Computed values

ZrO2(-111) (monoclinic, clean surface), surface Zr atom (bonded to 6 O, and to C of the adsorbate; 0.9 Å below the adsorbate-free surface's top heavy atom) beside intact adsorbed AlMe2Cl, adsorbed at a surface density of 0.75 × 10¹⁴ per cm² by r2SCAN+rVV10 → Zr-O bond length (min) 2.04 Å, longest Zr–O bond length 2.28 Å, Zr–C(ads) bond length 2.85 Å